Computed values

- α-quartz SiO2(0001) slab with geminal silanols at 9.7 per nm², band of the Si-O stretch of OH bonded to Hf and Si (one mode per cell) at the reacting site after the step O-H* + HfCl4 → O-HfCl3* + HCl, in-plane cell area of 1.4 nm²: r2SCAN+rVV10 (remark: not checked against measurements; the product may have lower forms; less sure, as it couples to atoms that were held) IR band intensity per simulation cell (electric field along the surface normal) 41 km/mol